Fe₂Rh₂Al (R3̄m) was studied in DFT (r2SCAN), where its calculated band gap equals 0.00 eV. Within HSE06+D3, aluminium monoselenide (P6₃/mmc) is found to have a calculated band gap of 1.62 eV.